Simulation summary

With r²SCAN, we obtain for an added boron atom in amorphous WSi$_2$ (mean over cells, without zero-point energy) (remark: not checked against measurements; a site's energy may be too low, if the glass itself settled; the glass itself settled at a site, which makes this unsure; a most stable site has a host atom moved to another place, and a lower one may have been missed; a learned potential made the glass) an E$_s$ at the most stable site per atom (α-rhombohedral B reference) of -0.17 eV.
Calculations on the recoil ejection of SiCl2 from the surface of rearranged form of amorphous SiO2 with free OH, then modified (added HCl: 4.1 per nm²) (kick along the outward normal to the group SiCl2 as a whole, which has 2 Si-O bonds to the surface and whose Si lies 1.29 Å below the highest atom, 1.45 nm² cell at 0 K) with HSE06 on r²SCAN geometries (remark: not checked against measurements; a learned potential made the glass) yield an energy cost of removing a neutral SiCl$_2$ group with both fragment and surface held rigid of 10.02 eV.
With r²SCAN on an unrelaxed geometry taken from a crystal, we obtain for gaseous CoGa2(C5H10O2)2(tBu)4 (C5H10O2 has SMILES CC(C)(C[O-])C[O-]) (from the crystal with space group P-1, 3 formula units per primitive cell, an ordered model of a disordered crystal) a relative energy of the S = 1/2 state with respect to the S = 3/2 state of 17 kJ/mol and a relative energy of the S = 5/2 state with respect to the S = 3/2 state of 423 kJ/mol.
Calculations on an N atom (bonded to 1 N at 1.51 Å and 2 Si at 1.80 to 1.90 Å; 3.1 Å from the defect's centre; 2.2 Å into the amorphous Si3N4 from the interface at the N face (000-1) of Al0.25Ga0.75N) at an N dangling bond (backed by two Ga and one Al) (charge +1; 0.6 Å into the Al0.25Ga0.75N from the interface at the N face (000-1) of Al0.25Ga0.75N) in a stack of Si$_3$N$_4$/Al$_{0.25}$Ga$_{0.75}$N (polar faces) with HSE06 ΔSCF (remark: atoms' shifts narrowly missed their lab check; one small model of the interface; the defect has rebonded away from its first site) yield a ΔBE (N 1s, same atom, with defect minus without) of 3.22 eV.
Calculations on cyclo[CH$_2$CH$_2$CH$_2$CHCH]* → cyclo[CH$_2$CH$_2$CHCHCH]* + H* on the Al-terminated D0_23-ZrAl$_3$(110) surface with harmonic transition-state theory on rev-vdW-DF2 (remark: this method missed its lab check on barriers) yield a base-10 logarithm of the forward reaction rate constant in s⁻¹ at 200 °C of 3.2, a base-10 logarithm of the forward reaction rate constant in s⁻¹ at 300 °C of 4.9, a base-10 logarithm of the forward reaction rate constant in s⁻¹ at 400 °C of 6.1, a lg(k$_{rev}$/s⁻¹) at 300 °C, site-normalised, unit coverages of 4.5 and a reactive sticking coefficient at 300 °C (log10) of -4.3.
Calculations on an O atom (bonded to 3 Ga; 2.78 Å from the defect) at an O vacancy holding two H (charge 0; as two H on metals; the missing O was bonded to 3 Ga; nearest metals Ga at 1.8 Å, Ga at 1.9 Å, Ga at 2.0 Å, Ga at 2.8 Å and Ga at 3.2 Å) in amorphous Ga$_2$O$_3$ (a-Ga$_2$O$_3$) with r²SCAN (remark: not checked against measurements; a learned potential made the glass; with the core hole its sign may differ) yield an initial-state ΔBE(O 1s) vs. the O mean in the defect-free film of -0.13 eV and an initial-state ΔBE(O 1s) vs. the same atom without the defect of -0.01 eV.
Calculations on ZrO$_2$:(Sr,Ta) in the polar Pca2₁ phase, on 6.25% and 12.5% of cation sites respectively (stress-free, one quasi-random Zr26Ta4Sr2O64 cell) with GGA-PBEsol yield a direction-averaged clamped-strain static permittivity of 29.7, a clamped static relative permittivity along a (long axis) of 23.8, a b-axis static k value at fixed strain of 33.9 and a clamped static relative permittivity along the polar axis c of 31.4.
Calculations on the point defect Hf$_{\mathrm{Si}}$ in 3C-SiC (neutral) with HSE06 (partly with r²SCAN force constants) + T-matrix (remark: not checked against measurements; from a small supercell, whose images affect the defect strongly) yield a lowest resonance frequency in phonon scattering from the phase shifts, including broad resonances of 3.6 THz.
Calculations on an F atom (in F5Mo; bonded to Mo, and to In of the surface; F-Mo 2.07 Å, F-surface In 2.17 Å) of reacted MoF6 (split into F5MoO (with O from the slab, on In) and F (on In)) on clean bixbyite In$_2$O$_3$(111) surface (coverage 0.56 per nm²) with HSE06 ΔSCF on r²SCAN+rVV10 geometries (remark: not checked against measurements; other products may be lower) yield a F 1s XPS chemical shift referenced to the F atom bonded to Mo in the free MoF$_6$ molecule of -3.06 eV.
With harmonic transition-state theory on RPBE//rev-vdW-DF2, we obtain for the reaction Al(acac)* → Al* + acac* on Al-terminated NiAl(100) (acac: acetylacetonate) (remark: DFT didn't follow the whole path) a base-10 logarithm of the forward reaction rate constant in s⁻¹ at 200 °C of 9.0, a base-10 logarithm of the forward reaction rate constant in s⁻¹ at 300 °C of 9.7, a base-10 logarithm of the forward reaction rate constant in s⁻¹ at 400 °C of 10.2 and a lg(k$_{rev}$/s⁻¹) at 300 °C, site-normalised, unit coverages of 4.0.
Calculations on an N atom (in N2, which has no bond to the surface; bonded to N; accepting an H bond from O; one of 2 alike) of reacted N2O (split into N2 (with no bond to the surface) and O (on Ge)) on Ge(100)-(2×1), with one OH and one H on each dimer, and every OH on the same side of the row (coverage 0.78 per nm²) with r²SCAN ΔSCF on r²SCAN+rVV10 geometries (remark: other products may be lower; less sure, as electrons probably drifted into a level that the hole pulls down; a charge-transfer final state, so the main line may lie higher) yield a N 1s core ionization energy (relative to the vacuum level of the surface with no adsorbate, calibrated using one experimental peak) of 406.15 eV.
With r²SCAN+rVV10//rev-vdW-DF2, we obtain for Si$_2$H$_6$* on Si-terminated Mo$_3$Si(110) precovered with 8.9 Si*/nm² (1.35 nm² cell) (remark: the same calculation in rev-vdW-DF2 missed its lab check on clean surfaces; an adsorbate has partly split; it binds differently on the clean surface) an E$_{ads}$ − E$_{ads}$(clean surface), positive if weaker of 1.44 eV.
With HSE06 on r²SCAN geometries, we obtain for an O atom (bonded to 4 In at 2.11 to 2.31 Å) in non-crystalline In–Ga–Zn oxide with [In]:[Ga]:[Zn] = 10:1:1 (defect-free, quenched sample 6) (remark: such values missed their lab check; a learned potential made the glass) a C_Q(¹⁷O) of -2.11 MHz.
With r²SCAN, we obtain for the W-N pair (W on Ru's site and interstitial N) in Ru in P63/mmc (96-site supercell, 2.02 Å apart, sharing 4 host neighbours, N beside 5 Ru) a shortest nitrogen-ruthenium distance of 2.00 Å.
Calculations on Pt on Ga's site in zinc-blende GaP in F-43m with r²SCAN (remark: the spin is unsure) yield an unpaired electron number in the q = +1 state of 0.0, an unpaired electron number in the q = 0 state of 1, an unpaired electron number in the q = -2 state of 1, an unpaired electron number in the q = -3 state of 0.0, a μ_Pt in the PAW sphere at defect charge state q = 0 of 0.32 μ_B and a μ_Pt in the PAW sphere at defect charge state q = -2 of 0.32 μ_B.
Calculations on Re on Sc's site in cubic Sc2O3 in Ia-3 (on the 8a site with 6 O neighbours at a mean 2.12 Å, in the growth that favours it most, with chemical potentials relative to the elements of 0 eV for Re and -5.96 eV for Sc) with r²SCAN with HSE06 band edges (remark: an unsure finite-size correction; not checked against measurements) yield a charge-state +4 formation energy (E$_F$ at the VB maximum) of -7.45 eV.
With HSE06 ΔSCF on r²SCAN+rVV10 geometries, we obtain for an F atom (bonded to Si; accepting an H bond from N) of intact adsorbed SiF4 on amine-functionalized monoclinic HfO$_2$(001) bearing 3.8 bridging NH$_2$ and 3.8 bridging OH groups per square nanometer (coverage 0.95 per nm²) (remark: not checked against measurements; the surface is metastable, as it has a lower form) a F 1s XPS chemical shift referenced to the F atom bonded to Si in the free SiF$_4$ molecule of -3.78 eV.
With r²SCAN+rVV10//rev-vdW-DF2, we obtain for the H-transfer step from adsorbed CHCHCCHCH$_2$CHC to the Pt(111) surface, CHCHCCHCH$_2$CHC* → CCHCH$_2$CHCCHC* + H* (remark: the same calculation in rev-vdW-DF2 missed its lab check) an E$_a$ from the adsorbed reactant of 0.75 eV.
Calculations on an O atom (bonded to 1 In and 2 Ga; 3.21 Å from the defect) at an O vacancy (charge 0; the missing O was bonded to 3 In; nearest metals In at 1.6 Å, In at 2.2 Å, In at 2.6 Å, In at 2.8 Å and Ga at 3.0 Å) in amorphous InGaO_x (In/Ga = 3/1) with LAK on r²SCAN geometries (remark: such values missed their lab check; a learned potential made the glass) yield a C_Q(¹⁷O) of 4.79 MHz.
Calculations on the point defect Ar$_{\mathrm{i}}$ in antimonselite (Sb$_2$Se$_3$) with r²SCAN+rVV10 yield a nearest-neighbor Ar-Se distance (charge state 0) of 3.04 Å.
Calculations on a single Si adatom on 1L-MoSe$_2$ with rev-vdW-DF2 (remark: not checked against measurements; functionals disagree on its spin) yield an atomic adsorption energy with respect to the isolated atom (negative means binding) of -1.343 eV.
With RPBE on r²SCAN geometries, we obtain for vacancy-mediated migration of nickel in HfC in Fm-3m (on Hf's site, paired with a vacancy of Hf, rich limits set by the pure elements or spontaneous vacancies, ignoring other compounds) (remark: the same calculation in r2SCAN missed its lab check; a lower path may be missing; diffusion in real samples may be far faster) an activation energy for diffusion including vacancy formation in the hafnium-rich limit of 9.64 eV and an activation energy for diffusion including vacancy formation in the carbon-rich limit of 8.52 eV.
Calculations on Ag substituting for one N atom in the outermost layer of the TiN(100) surface (optimized geometry has Ag off its nominal site) with r²SCAN+rVV10 on rescaled rev-vdW-DF2 geometries (remark: the same calculation in rev-vdW-DF2 missed its lab check on pure metals) yield a defect formation energy of substitutional Ag at N site, referenced to elemental solid Ag and gaseous NH$_3$ minus 3/2 H$_2$ of 2.70 eV and a segregation energy E$_{seg}$ with respect to the same type of site at a depth of 4.3 Å (negative if this site is favoured) of -5.89 eV.
Calculations on the complex of substitutional Cu_Mo with off-centre F_Mo in Mo in Im-3m (108-site supercell, 3.72 Å apart, on lattice sites 4.46 Å apart, sharing 3 host neighbours, F beside 5 Mo) with RPBE on rescaled r²SCAN geometries (remark: the same calculation in r2SCAN missed its lab check on indium's pairs in Cu and Ag; may include binding to the vacancy beside F; the interaction reaches far, so further shells and periodic images may matter) yield a binding energy of the complex (positive if association is favoured) of 0.069 eV.